- In-Ga-Zn oxide (amorphous, 4:2:3 metal atomic ratio), In atom (bonded to 5 O and 1 H; to 6 O without the defect; 2.05 Å from the defect) at an O vacancy holding two H (charge +2; as one H on metal and a hydroxyl; the missing O was bonded to 3 In; nearest metals In at 2.0 Å, In at 2.2 Å, In at 2.2 Å, Ga at 3.0 Å and Zn at 3.1 Å): r2SCAN (remark: not checked against measurements; a learned potential made the glass; without the cell's charged background, about 0.2 eV higher per unit of positive charge; with the core hole its sign may differ) In 1s binding energy shift in the initial-state approximation, relative to the In mean in the pristine film 0.56 eV, change in the atom's initial-state In 1s binding energy on introducing the defect 0.66 eV
- In-Ga-Zn oxide (amorphous, 2:1:1 metal atomic ratio), In atom (bonded to 5 O and 1 H; to 6 O without the defect; 2.28 Å from the defect) at interstitial H (charge -1; as H on metal; nearest metals In at 1.8 Å, In at 2.3 Å, Zn at 2.4 Å, Zn at 3.0 Å and Zn at 3.1 Å): r2SCAN (remark: not checked against measurements; a learned potential made the glass; usually not the lowest form at this charge; without the cell's charged background, about 0.2 eV higher per unit of positive charge; with the core hole its sign may differ) In 1s binding energy shift in the initial-state approximation, relative to the In mean in the pristine film 0.33 eV, change in the atom's initial-state In 1s binding energy on introducing the defect 0.28 eV
- a-InGaZnO4, In atom (bonded to 5 O and 1 H; to 6 O without the defect; 2.32 Å from the defect) at an O vacancy holding two H (charge +2; as one H on metal and a hydroxyl; the missing O was bonded to 3 In and 1 Zn; nearest metals In at 1.8 Å, Zn at 2.0 Å, In at 2.4 Å, In at 2.6 Å and Ga at 3.5 Å): r2SCAN (remark: not checked against measurements; a learned potential made the glass; includes a lasting rearrangement of the glass; without the cell's charged background, about 0.2 eV higher per unit of positive charge; with the core hole its sign may differ) In 1s binding energy shift in the initial-state approximation, relative to the In mean in the pristine film 0.34 eV, change in the atom's initial-state In 1s binding energy on introducing the defect 0.48 eV
- In-Ga-O in the amorphous phase (In:Ga at. ratio 1:1), In atom (bonded to 6 O; 2.73 Å from the defect) at interstitial H (charge +1; as a hydroxyl; nearest metals In at 2.7 Å, In at 2.7 Å, In at 2.7 Å, Ga at 3.0 Å and In at 3.3 Å): r2SCAN (remark: not checked against measurements; a learned potential made the glass; without the cell's charged background, about 0.2 eV higher per unit of positive charge; with the core hole its sign may differ) In 1s binding energy shift in the initial-state approximation, relative to the In mean in the pristine film 0.03 eV, change in the atom's initial-state In 1s binding energy on introducing the defect -0.19 eV
- amorphous In2O3, In atom (bonded to 5 O and 1 H; to 6 O without the defect; 2.25 Å from the defect) at an O vacancy holding two H (charge +2; as one H on metal and a hydroxyl; the missing O was bonded to 4 In; nearest metals In at 2.0 Å, In at 2.3 Å, In at 2.4 Å, In at 3.0 Å and In at 3.7 Å): r2SCAN (remark: not checked against measurements; a learned potential made the glass; without the cell's charged background, about 0.2 eV higher per unit of positive charge; with the core hole its sign may differ) In 1s binding energy shift in the initial-state approximation, relative to the In mean in the pristine film 0.44 eV, change in the atom's initial-state In 1s binding energy on introducing the defect 0.28 eV
- In-Ga-Zn oxide (amorphous, 5:1:6 metal atomic ratio), In atom (neighbours O at 2.13, 2.18, 2.19, 2.21 and 2.34 Å; H at 2.01 Å; nearest metal Zn at 3.12 Å; 2.01 Å from the defect) at an O vacancy holding two H (charge 0; as two H on metals; the missing O was bonded to 3 In; nearest metals In at 2.0 Å, In at 2.4 Å, In at 2.5 Å, In at 2.6 Å and In at 3.1 Å): r2SCAN (remark: not checked against measurements; a learned potential made the glass; includes a lasting rearrangement of the glass; with the core hole its sign may differ) In 1s binding energy shift in the initial-state approximation, relative to the In mean in the pristine film 0.01 eV, change in the atom's initial-state In 1s binding energy on introducing the defect -0.18 eV
- amorphous In-Ga-Zn oxide (In:Ga:Zn = 1:2:1), In atom (with a share of the trapped electrons; neighbours O at 2.11, 2.13, 2.31 and 2.50 Å; nearest metal In at 2.92 Å; 2.64 Å from the defect) at interstitial H (charge -1; as a hydroxyl; nearest metals In at 2.5 Å, In at 2.6 Å, In at 2.6 Å, Ga at 2.9 Å and In at 3.0 Å): r2SCAN (remark: not checked against measurements; a learned potential made the glass; it may ionize in a larger cell; metals trap two of the electrons, and in HSE06 such forms are almost never as stable as charge +1; includes a lasting rearrangement of the glass; without the cell's charged background, about 0.2 eV higher per unit of positive charge; with the core hole its sign may differ) In 1s binding energy shift in the initial-state approximation, relative to the In mean in the pristine film 0.27 eV, change in the atom's initial-state In 1s binding energy on introducing the defect 0.24 eV
- In-Ga-Zn oxide (amorphous, 5:1:3 metal atomic ratio), In atom (bonded to 6 O; 2.93 Å from the defect) at interstitial H (charge -1; as a hydroxyl; nearest metals Zn at 2.4 Å, In at 2.5 Å, In at 2.6 Å, In at 2.9 Å and In at 3.1 Å): r2SCAN (remark: not checked against measurements; a learned potential made the glass; it may ionize in a larger cell; metals trap two of the electrons, and in HSE06 such forms are almost never as stable as charge +1; includes a lasting rearrangement of the glass; without the cell's charged background, about 0.2 eV higher per unit of positive charge; with the core hole its sign may differ) In 1s binding energy shift in the initial-state approximation, relative to the In mean in the pristine film -0.27 eV, change in the atom's initial-state In 1s binding energy on introducing the defect -0.10 eV
- In-Ga-Zn oxide (amorphous, 3:1:2 metal atomic ratio), In atom (bonded to 5 O; to 6 O without the defect; 2.31 Å from the defect) at an O vacancy holding one H (charge +1; as H on metal; the missing O was bonded to 3 In and 1 Ga; nearest metals In at 2.0 Å, In at 2.2 Å, In at 2.3 Å, Ga at 2.8 Å and Zn at 3.2 Å): r2SCAN (remark: not checked against measurements; a learned potential made the glass; without the cell's charged background, about 0.2 eV higher per unit of positive charge; with the core hole its sign may differ) In 1s binding energy shift in the initial-state approximation, relative to the In mean in the pristine film 0.11 eV, change in the atom's initial-state In 1s binding energy on introducing the defect 0.26 eV
- amorphous In-Ga-Zn oxide (In:Ga:Zn = 1:1:2), In atom (with a share of the trapped electrons; neighbours O at 2.16, 2.17, 2.19, 2.20 and 2.61 Å; nearest metal In at 2.96 Å; 3.96 Å from the defect) at an O vacancy holding one H (charge -1; as H on metal; the missing O was bonded to 1 In, 1 Ga and 2 Zn; nearest metals Zn at 1.9 Å, Zn at 1.9 Å, In at 2.5 Å, Ga at 2.9 Å and In at 3.4 Å): r2SCAN (remark: not checked against measurements; a learned potential made the glass; it may ionize in a larger cell; metals trap two of the electrons, and in HSE06 such forms are almost never as stable as charge +1; includes a lasting rearrangement of the glass; without the cell's charged background, about 0.2 eV higher per unit of positive charge; with the core hole its sign may differ) In 1s binding energy shift in the initial-state approximation, relative to the In mean in the pristine film 0.51 eV, change in the atom's initial-state In 1s binding energy on introducing the defect 0.03 eV
- In-Ga-O in the amorphous phase (In:Ga at. ratio 3:1), In atom (bonded to 6 O; 3.12 Å from the defect) at interstitial H (charge +1; as a hydroxyl; nearest metals In at 2.8 Å, Ga at 2.9 Å, In at 2.9 Å, In at 3.1 Å and In at 3.1 Å): r2SCAN (remark: not checked against measurements; a learned potential made the glass; includes a lasting rearrangement of the glass; without the cell's charged background, about 0.2 eV higher per unit of positive charge; with the core hole its sign may differ) In 1s binding energy shift in the initial-state approximation, relative to the In mean in the pristine film -0.06 eV, change in the atom's initial-state In 1s binding energy on introducing the defect -0.11 eV
- In-Zn-O in the amorphous phase (In:Zn at. ratio 2:1), In atom (bonded to 5 O; 3.84 Å from the defect) at interstitial H (charge -1; as H on metal; nearest metals In at 1.9 Å, In at 2.1 Å, In at 3.6 Å, In at 3.7 Å and In at 3.8 Å): r2SCAN (remark: not checked against measurements; a learned potential made the glass; usually not the lowest form at this charge; without the cell's charged background, about 0.2 eV higher per unit of positive charge; with the core hole its sign may differ) In 1s binding energy shift in the initial-state approximation, relative to the In mean in the pristine film -0.56 eV, change in the atom's initial-state In 1s binding energy on introducing the defect -0.04 eV
- In-Zn-O in the amorphous phase (In:Zn at. ratio 5:1), In atom (bonded to 6 O; 3.54 Å from the defect) at an O vacancy holding two H (charge 0; as two H on metals; the missing O was bonded to 4 In and 1 Zn; nearest metals Zn at 1.7 Å, In at 2.4 Å, In at 2.6 Å, In at 2.7 Å and In at 2.7 Å): r2SCAN (remark: not checked against measurements; a learned potential made the glass; with the core hole its sign may differ) In 1s binding energy shift in the initial-state approximation, relative to the In mean in the pristine film -0.50 eV, change in the atom's initial-state In 1s binding energy on introducing the defect -0.10 eV
- In-Ga-Zn oxide (amorphous, 4:1:1 metal atomic ratio), In atom (bonded to 6 O; 3.99 Å from the defect) at an O vacancy holding one H (charge +1; as H on metal; the missing O was bonded to 3 In and 1 Zn; nearest metals In at 2.0 Å, In at 2.2 Å, Zn at 2.3 Å, In at 2.4 Å and Zn at 3.2 Å): r2SCAN (remark: not checked against measurements; a learned potential made the glass; without the cell's charged background, about 0.2 eV higher per unit of positive charge; with the core hole its sign may differ) In 1s binding energy shift in the initial-state approximation, relative to the In mean in the pristine film -0.06 eV, change in the atom's initial-state In 1s binding energy on introducing the defect 0.09 eV
- In-Ga-Zn oxide (amorphous, 3:1:1 metal atomic ratio), In atom (bonded to 5 O and 1 H; to 6 O without the defect; 1.92 Å from the defect) at interstitial H (charge -1; as H on metal; nearest metals In at 1.9 Å, In at 1.9 Å, Ga at 2.7 Å, Zn at 3.0 Å and Zn at 3.0 Å): r2SCAN (remark: not checked against measurements; a learned potential made the glass; usually not the lowest form at this charge; includes a lasting rearrangement of the glass; without the cell's charged background, about 0.2 eV higher per unit of positive charge; with the core hole its sign may differ) In 1s binding energy shift in the initial-state approximation, relative to the In mean in the pristine film 0.07 eV, change in the atom's initial-state In 1s binding energy on introducing the defect 0.05 eV
- In-Ga-Zn oxide (amorphous, 1:3:2 metal atomic ratio), In atom (bonded to 5 O; 3.00 Å from the defect) at interstitial H (charge -1; as a hydroxyl; nearest metals Ga at 2.4 Å, Zn at 2.6 Å, In at 3.0 Å, Ga at 3.1 Å and Zn at 3.3 Å): r2SCAN (remark: not checked against measurements; a learned potential made the glass; metals trap two of the electrons, and in HSE06 such forms are almost never as stable as charge +1; includes a lasting rearrangement of the glass; without the cell's charged background, about 0.2 eV higher per unit of positive charge; with the core hole its sign may differ) In 1s binding energy shift in the initial-state approximation, relative to the In mean in the pristine film 0.16 eV, change in the atom's initial-state In 1s binding energy on introducing the defect -0.07 eV